Calculated properties

[LAK on r²SCAN geometries] non-crystalline In–Ga–Zn oxide with [In]:[Ga]:[Zn] = 1:3:6, Zn atom (bonded to 4 O at 1.90 to 2.07 Å), melt-quench model no. 3, without defects (remark: such values missed their lab check; a learned potential made the glass): electric quadrupole interaction constant C_Q(⁶⁷Zn) = 22.3 MHz
[r2SCAN] non-crystalline In–Ga–Zn oxide with [In]:[Ga]:[Zn] = 3:1:2, Zn atom (bonded to 5 O at 1.95 to 2.12 Å), melt-quench model no. 4, without defects (remark: such values missed their lab check; a learned potential made the glass): electric quadrupole interaction constant C_Q(⁶⁷Zn) = -19.1 MHz, quadrupole asymmetry parameter η = 0.24
[LAK on r²SCAN geometries] amorphous In-Zn-O with In:Zn = 1:3, Zn atom (bonded to 4 O; 2.35 Å from the defect) at interstitial H (charge -1; as a hydroxyl; nearest metals Zn at 2.3 Å, Zn at 2.3 Å, Zn at 2.4 Å, Zn at 2.5 Å and Zn at 2.7 Å) (remark: such values missed their lab check; a learned potential made the glass; it may ionize in a larger cell; metals trap two of the electrons, and in HSE06 such forms are almost never as stable as charge +1; includes a lasting rearrangement of the glass; the sign means little, as η is near 1): electric quadrupole interaction constant C_Q(⁶⁷Zn) = -16.3 MHz
[r2SCAN] amorphous In-Ga-Zn oxide (In:Ga:Zn = 5:1:3), Zn atom (bonded to 4 O; 3.39 Å from the defect) at interstitial H (charge -1; as a hydroxyl; nearest metals Zn at 2.4 Å, Zn at 2.4 Å, In at 2.7 Å, In at 2.7 Å and Ga at 2.7 Å) (remark: such values missed their lab check; a learned potential made the glass; it may ionize in a larger cell; metals trap two of the electrons, and in HSE06 such forms are almost never as stable as charge +1): electric quadrupole interaction constant C_Q(⁶⁷Zn) = -17.9 MHz, quadrupole asymmetry parameter η = 0.48
[r2SCAN] amorphous Ga-Zn-O with Ga:Zn = 5:1, Zn atom (bonded to 5 O at 2.03 to 2.16 Å), melt-quench model no. 1, without defects (remark: such values missed their lab check; a learned potential made the glass): electric quadrupole interaction constant C_Q(⁶⁷Zn) = 9.4 MHz, quadrupole asymmetry parameter η = 0.74
[HSE06 on r²SCAN geometries] a-InGaZnO4 at a low density of 5.53 g/cm³, Zn atom (bonded to 4 O; to 3 O without the defect; 3.53 Å from the defect) at an O vacancy holding one H (charge +1; as H on metal; the missing O was bonded to 2 In, 1 Ga and 1 Zn; nearest metals Ga at 1.8 Å, In at 2.2 Å, In at 2.6 Å, Zn at 3.6 Å and Zn at 3.7 Å) (remark: such values missed their lab check; a learned potential made the glass; includes a lasting rearrangement of the glass): electric quadrupole interaction constant C_Q(⁶⁷Zn) = -34.9 MHz
[r2SCAN] non-crystalline In–Ga–Zn oxide with [In]:[Ga]:[Zn] = 1:1:2, Zn atom (bonded to 5 O; 3.98 Å from the defect) at interstitial H (charge -1; as H on metal; nearest metals Zn at 1.7 Å, Ga at 1.7 Å, Zn at 2.9 Å, Zn at 3.0 Å and In at 3.3 Å) (remark: such values missed their lab check; a learned potential made the glass; usually not the lowest form at this charge; includes a lasting rearrangement of the glass): electric quadrupole interaction constant C_Q(⁶⁷Zn) = 17.2 MHz, quadrupole asymmetry parameter η = 0.79
[r2SCAN] non-crystalline In–Ga–Zn oxide with [In]:[Ga]:[Zn] = 2:1:2, Zn atom (bonded to 4 O; 3.32 Å from the defect) at an O vacancy holding one H (charge +1; as H on metal; the missing O was bonded to 2 In and 2 Zn; nearest metals Zn at 1.8 Å, Zn at 1.9 Å, In at 2.2 Å, In at 2.6 Å and Ga at 3.4 Å) (remark: such values missed their lab check; a learned potential made the glass): electric quadrupole interaction constant C_Q(⁶⁷Zn) = 10.8 MHz, quadrupole asymmetry parameter η = 0.07
[r2SCAN] amorphous Ga-Zn-O with Ga:Zn = 1:2, Zn atom (bonded to 5 O; 2.57 Å from the defect) at interstitial H (charge -1; as a hydroxyl; nearest metals Ga at 2.4 Å, Zn at 2.5 Å, Zn at 2.5 Å, Zn at 2.6 Å and Zn at 3.0 Å) (remark: such values missed their lab check; a learned potential made the glass; it may ionize in a larger cell; metals trap two of the electrons, and in HSE06 such forms are almost never as stable as charge +1): electric quadrupole interaction constant C_Q(⁶⁷Zn) = 23.7 MHz, quadrupole asymmetry parameter η = 0.24
[LAK on r²SCAN geometries] amorphous Ga-Zn oxide (Ga:Zn = 1:5), Zn atom (bonded to 4 O at 1.88 to 2.17 Å), defect-free, quenched sample 1 (remark: such values missed their lab check; a learned potential made the glass): electric quadrupole interaction constant C_Q(⁶⁷Zn) = 27.8 MHz
[HSE06 on r²SCAN geometries] non-crystalline In–Ga–Zn oxide with [In]:[Ga]:[Zn] = 4:2:3, Zn atom (bonded to 4 O; 3.25 Å from the defect) at an O vacancy (charge 0; the missing O was bonded to 3 In and 1 Zn; nearest metals In at 1.9 Å, In at 2.2 Å, Zn at 2.3 Å, In at 2.3 Å and Zn at 3.2 Å) (remark: such values missed their lab check; a learned potential made the glass; it may ionize in a larger cell): electric quadrupole interaction constant C_Q(⁶⁷Zn) = 14.5 MHz
[r2SCAN] non-crystalline In–Ga–Zn oxide with [In]:[Ga]:[Zn] = 3:1:1, Zn atom (bonded to 4 O; 2.80 Å from the defect) at interstitial H (charge -1; as a hydroxyl; nearest metals Ga at 2.4 Å, Zn at 2.7 Å, Ga at 2.8 Å, Zn at 2.8 Å and Zn at 3.0 Å) (remark: such values missed their lab check; a learned potential made the glass; it may ionize in a larger cell; metals trap two of the electrons, and in HSE06 such forms are almost never as stable as charge +1; includes a lasting rearrangement of the glass): electric quadrupole interaction constant C_Q(⁶⁷Zn) = -25.9 MHz, quadrupole asymmetry parameter η = 0.65
[HSE06 on r²SCAN geometries] non-crystalline In–Ga–Zn oxide with [In]:[Ga]:[Zn] = 2:2:1, Zn atom (bonded to 4 O; 3.41 Å from the defect) at interstitial H (charge +1; as a hydroxyl; nearest metals Ga at 2.4 Å, In at 2.5 Å, Ga at 2.7 Å, Ga at 2.8 Å and In at 3.2 Å) (remark: such values missed their lab check; a learned potential made the glass): electric quadrupole interaction constant C_Q(⁶⁷Zn) = 23.0 MHz
[LAK on r²SCAN geometries] amorphous In-Zn oxide (In:Zn = 1:5), Zn atom (bonded to 4 O; to 5 O without the defect; 2.54 Å from the defect) at an O vacancy (charge +2; the missing O was bonded to 4 Zn; nearest metals Zn at 1.9 Å, Zn at 2.0 Å, Zn at 2.1 Å, Zn at 2.5 Å and Zn at 2.9 Å) (remark: such values missed their lab check; a learned potential made the glass): electric quadrupole interaction constant C_Q(⁶⁷Zn) = -18.8 MHz
[r2SCAN] amorphous In-Ga-Zn oxide (In:Ga:Zn = 1:3:2), Zn atom (bonded to 4 O at 1.94 to 2.04 Å), defect-free, quenched sample 2 (remark: such values missed their lab check; a learned potential made the glass): electric quadrupole interaction constant C_Q(⁶⁷Zn) = 15.7 MHz, quadrupole asymmetry parameter η = 0.33
[r2SCAN] amorphous In-Zn-O with In:Zn = 1:2, Zn atom (bonded to 4 O; 3.60 Å from the defect) at an O vacancy holding two H (charge 0; as two H on metals; the missing O was bonded to 4 In; nearest metals In at 2.3 Å, In at 2.6 Å, In at 2.6 Å, In at 2.8 Å and Zn at 3.0 Å) (remark: such values missed their lab check; a learned potential made the glass): electric quadrupole interaction constant C_Q(⁶⁷Zn) = 33.4 MHz, quadrupole asymmetry parameter η = 0.57